DFT results

- Ta3VN4O4 (space group Cm), uniaxially strained by +3% along [010], zero transverse strain: r2SCAN meta-GGA calculated E_g^dir 1.547 eV
- Au4Zn (space group R-3m): PBE+D3(BJ) near-Fermi-level density of states (DOS, window half-width ≈ 0.2 eV) 0.299 states/eV per atom
- BaSnZr2O6 (space group I-42m): DFT (PBE) (remark: doubtful) electron band mass 0.52 m_e
- TiCoCuAg (space group P4mm): PET-OMat-S (machine-learned potential) softest optical mode frequency at q = 0 (negative if unstable) 120.8 cm^-1
- ordered Cs2Hg0.5Cd0.5Te (space group R-3m), ε_biax = +2% in the (0001) plane: DFT (PBE) calculated E_g^dir 1.794 eV
- InAgO (space group P-42m): PBE+D3(BJ) (remark: doubtful: it includes the strain energy of another functional's geometry) enthalpy of formation -0.2 eV atom⁻¹
- TiAl3N4 (space group P-43m): DFT (PBEsol) mean atomic volume 11 A^3/atom
- B8 magnesium telluride: WC calculated band gap 0.9 eV; vs lab value: MgTe (phase not stated): band gap 3.5 eV (approximate)
- LaLuSc2O6 (space group P-3m1): MACE-MPA-0 (machine-learned potential) softest optical mode frequency at q = 0 (negative if unstable) 66.92 cm^-1
- TiZrCrN3 (space group I4mm): AM05 near-Fermi-level density of states (DOS, window half-width ≈ 0.2 eV) 0.400 states/eV per atom, spin polarisation near the Fermi level 1.56 %, maximum atom-resolved spin moment 2.468 Bohr magnetons
- HMnO2 (space group Pnma), starting space group: Pmc21: PBE+U (remark: not the ground state; doubtful: it includes the strain energy of another functional's geometry) ΔE relative to P21/c -0.63 meV per atom
- TaSn4S9Se (space group P3m1): r2SCAN meta-GGA calculated band gap 0.0 eV
- ordered Hf0.25Ti0.75O2 (space group Cmmm): DFT (PBE) distance from hafnium to the furthest atom in its first coordination sphere 2.083 angstrom
- molybdenum, ε_biax = +0.8% in the (001) plane: PET-OMAD-S (machine-learned potential) energy relative to the unstrained structure 2.774 meV per atom, average in-plane stress (tensile positive) 3.577 GPa
- SrTiO3 (space group P63/mmc), +3.6% biaxial strain in the (0001) plane, other dimensions held: DFT (PBEsol) calculated band gap 1.7 eV; vs lab value: unstrained SrTiO3 (perovskite): band gap 3.2 eV (indirect, approximate)
- TaWN2 (space group P-6m2): DFT (PBEsol) enthalpy of formation -0.8 eV atom⁻¹